{"compound": "interstitial H near the interface of amorphous Al2O3 on β-Ga2O3(-201)", "system": "4.0 Å into the β-Ga2O3 from interface 2, bonded to 1 O at charge +1, bonded to 2 Ga at charge -1", "method": "HISS", "remark": "one site in one model; shallow levels aren't counted", "stable charge with the Fermi level at the VBM of β-Ga2O3 [e]": 1, "stable charge with the Fermi level at the CBM of β-Ga2O3 [e]": -1}